Calculated properties

Crystal  Space group  System  Functional  Remark  Result
surface reaction CH2C(O)CHCCCH_ads → CH2C(O)CHCC_ads + CH_ads over Rh(100)  -  -  optB88-vdW//rev-vdW-DF2  not checked against measurements  energy of reaction with all species adsorbed separately -0.58 eV
a free-standing (010) film of 6 cation layers cut from polar orthorhombic (Pca21) HfO2  -  polar axis c, with 2 H2O taken up on each face per 26 Å² cell  PBEsol on r2SCAN+rVV10 geometries  the same calculation in r2SCAN+rVV10 missed its lab check; the bare film is only metastable  adsorption energy per H2O relative to the bare film (negative if favorable) -1.736 eV
the reaction CH3NH2* → CH2NH2* + H* on Al/Ru-terminated RuAl(110)  -  -  harmonic transition-state theory on rev-vdW-DF2  this method missed its lab check on barriers  lg(k_fwd/s⁻¹) at 200 °C 6.5; lg(k_fwd/s⁻¹) at 300 °C 7.6; lg(k_fwd/s⁻¹) at 400 °C 8.3; lg(k_rev/s⁻¹) at 300 °C, site-normalised, unit coverages 5.4; log10 of the reactive sticking coefficient at 300 °C 0.0
Si-rich hydrogenated amorphous silicon nitride (a-SiN:H, 13 at.% H, Si52N56H16 supercell)  -  reaction Si-Si + NH3 → Si-NH2 + H-Si of one molecule with one Si-Si bond, at one 2.6 Å bond picked for a low transition state, with the attacked Si bonded to 2 N and 2 Si, and the leaving Si to 1 N and 3 Si at angles of 109°, 112° and 126° to the bond  rev-vdW-DF2 on r2SCAN+rVV10 geometries  the same calculation in r2SCAN+rVV10 missed its lab check on reaction energies; the glass is a bond-switching model  ΔrE relative to the infinitely separated molecule and glass, negative if exoergic -0.33 eV
the aqueous cleavage of the Si-O bond of SiF3-OAl(OH)2(H2O) (a cluster model of a silicate of Al) by HF2⁻  -  3 further explicit waters, etchant at 1 mol/L, associative path  ωB97M-V/SMD//B3LYP-D4  this method missed its lab check; the change with temperature is unreliable; another path, with a much lower barrier, may be taken instead; the metal has fewer neighbors than in many solids, so may react far more easily than its film; the metal may hold too few waters; forms with a further bridge, which can be much lower, were left out  maximum Gibbs energy rise from the reactants or any minimum to a later transition state at 80 °C 44.3 kJ mol⁻¹; common logarithm of the transition-state theory (TST) rate per bond per second in 1 molar etchant at 80 °C 6.3
a-In–Ga–Zn–O with cation ratio In:Ga:Zn = 10:1:1  -  O atom (neighbours Ga at 1.82 Å (which has 4 O), In at 2.08 Å (4 O), In at 2.17 Å (5 O); 2.42 Å from the defect) at an O vacancy (charge +2; the missing O was bonded to 3 In and 1 Ga; nearest metals Ga at 2.2 Å, In at 2.3 Å, In at 2.8 Å and Ga at 3.9 Å), 1 eV broadening, energy scale calibrated to ZnO's measured peak  r2SCAN with half a core hole  such values missed their lab check; a learned potential made the glass; includes a lasting rearrangement of the glass  O K-edge XANES onset energy at σ = 0.25 Mb 531.70 eV; spectral centroid Ec of the oxygen K-edge absorption in the range 528 to 548 eV 538.54 eV; O K-edge XAS peak position (1st of 2 peaks) 535.9 eV; O K-edge NEXAFS peak energy (2nd peak out of 2) 537.2 eV
a-In–Ga–Zn–O with cation ratio In:Ga:Zn = 3:2:1  -  In atom (bonded to 5 O; 3.22 Å from the defect) at an O vacancy (charge +2; the missing O was bonded to 4 In; nearest metals In at 2.3 Å, In at 2.5 Å, In at 2.6 Å, In at 2.9 Å and In at 3.2 Å)  r²SCAN  such values missed their lab check, which had only other elements; a learned potential made the glass  QCC C_Q for In-115 115 MHz; asymmetry parameter η of the electric field gradient tensor 0.74
gas-phase reaction AlH(CH3)2 + HN(CH3)2 → AlH(N(CH3)2)(CH3) + CH4  -  -  transition-state theory with Eckart tunneling on PW6B95-D3(BJ)//ωB97X-D3(BJ)  the same calculation in ωB97M-V missed its lab check on rates  log₁₀[k∞(100 °C)/(cm³ molec⁻¹ s⁻¹)] -16.2; log₁₀[k∞(200 °C)/(cm³ molec⁻¹ s⁻¹)] -15.9; log₁₀[k∞(300 °C)/(cm³ molec⁻¹ s⁻¹)] -15.6; log₁₀[k∞(400 °C)/(cm³ molec⁻¹ s⁻¹)] -15.4
the reaction SiIN(C(CH3)(NCH3))(CH3)* → SiN(C(CH3)(NCH3))(CH3)* + I* on Ni/Si-terminated NiSi(010) (axes b < a < c)  -  -  rev-vdW-DF2  -  length of the breaking Si-I bond in the transition state 2.72 angstrom; ν‡ (magnitude of the imaginary frequency, fixed slab) 17 1/cm; net atomic Bader charges summed over the adsorbate in the transition state -1.20 e; zero-point energy correction to the forward activation energy 0.00 eV
Ge  No. 227  N_Ge at the (111) intrinsic stacking fault, charge +1  PBEsol on rescaled r2SCAN geometries (VASP)  not checked against measurements  segregation energy at the site closest to the fault plane (negative = bound) -0.018 eV; segregation energy E_seg on the site near the fault with the lowest r2SCAN energy, which this method does not place lowest, negative when bound -0.012 eV
amorphous Al2O3 between W(110) electrodes with 6.2 more O per nm²  -  W atom (bonded to 1 O at 2.06 Å and 10 W at 2.69 to 3.25 Å; bonded to the added O; 4.4 Å into the electrode from the electrode's other outer plane) at interstitial O (3.3 Å into the electrode from the electrode's outer plane) in a stack  r²SCAN  one small model of the interface; the stack has a lower, rebuilt form  topological (Bader) charge of W in the ground state 0.26 e
Si2N2O  No. 36  point defect Ni_Si, charge 0, spin 2, about C1 symmetry, nucleus: N with 2 Si at 1.75 to 1.76 Å and 1 Ni at 1.90 Å, 1.9 Å from the atom with the most spin  PBEsol on HSE06 geometries  -  ¹⁴N isotropic hyperfine coupling constant 11.6 MHz; dipolar hyperfine coupling T of ¹⁴N (A∥ = A_iso + 2T) 4.28 MHz; ¹⁴N nuclear quadrupole coupling constant 1.29 MHz; local spin population from Voronoi analysis 0.648 electrons
hydroxylated β-Ga2O3(010) surface with 5.8 terminal and 5.8 bridging OH groups per nm²  -  surface O atom (bonded to 2 Ga, and to Al of the adsorbate; 1.8 Å below the adsorbate-free surface's top heavy atom) beside the adsorbed product of the step O-H* + AlCl3 → O-AlCl2* + HCl, coverage 0.73 per nm²  PBEsol ΔSCF on r2SCAN+rVV10 geometries  its lab check passed, but had no case like this; the product may have lower forms  EB(O 1s) (adsorbate-free surface E_vac = 0, calibrated to one experimental line) 535.79 eV; XPS chemical shift of O 1s from the substrate component 0.01 eV
reaction Sc(MeCp)3* → Sc(cyclo[C(CH2)CHCHCHCH])(MeCp)2* + H* on Al/Sc-terminated Al3Sc(111) precovered with 3.4 C2H5 per nm²  -  2.03 nm² cell  harmonic transition-state theory on optB88-vdW//rev-vdW-DF2  the same calculation in rev-vdW-DF2 missed its lab check on clean surfaces' barriers; the surface itself rearranges; the layer rearranges into a higher form than its reference, and a lower one may exist; may be too fast, as any rise to the separated fragments isn't counted  lg(k_fwd/s⁻¹) at 200 °C 2.6; lg(k_fwd/s⁻¹) at 300 °C 4.3; lg(k_fwd/s⁻¹) at 400 °C 5.5
tungsten substituting for nickel at the coincidence interface of NiAl(110) with N-terminated wurtzite-type AlN(000-1)  -  one solute atom per 0.93 nm², matched at 8:11 surface cells, rotated by 12.4°, AlN strained by 3.7% and -2.7%  RPBE  the same calculation in r2SCAN missed its lab check; an idealized interface, with no sites tried inside the AlN; the conductor would break within itself first  Rice-Wang ΔW_sep per solute, solute retained on the cleaved NiAl surface (< 0 embrittling) -0.34 eV
a-In–Ga–Zn–O with cation ratio In:Ga:Zn = 3:1:2  -  O atom (of a hydroxyl; neighbours Ga at 1.90 Å (which has 4 O), Zn at 2.20 Å (4 O), In at 2.34 Å (6 O); H at 0.979 Å; 0.98 Å from the defect) at two interstitial H from a split H2 (charge 0; as one H on metal and a hydroxyl; the metals nearest to either H are Zn at 1.6 Å, Zn at 1.9 Å, Ga at 2.3 Å, Zn at 2.5 Å and In at 2.7 Å)  r²SCAN  not checked against measurements; a learned potential made the glass; includes a lasting rearrangement of the glass; with the core hole its sign may differ  O 1s binding energy shift in the initial-state approximation, relative to the O mean in the pristine film 1.61 eV; O 1s binding energy shift without final-state effects, relative to the same atom in the absence of the defect 2.10 eV